{"formula": "clean W(110)", "case": "reaction AlMe2(OiPr) → AlMe(OiPr)* + Me* (AlMe2(OiPr) = isopropoxodimethylaluminium) at a full inhibitor layer of aniline (bound by aniline → C6H6N* + ½ H2; 2.7 per nm²), 1.48 nm² of surface per supercell", "xc": "r2SCAN+rVV10", "remark": "an unconfirmed saddle; the inhibitors move aside, over an unknown barrier", "Al–C distance of the forming or breaking bond in the activated complex [Å]": 2.15, "Al–W distance of the forming or breaking bond in the activated complex [Å]": 3.16, "C–W distance of the forming or breaking bond in the activated complex [Å]": 2.92}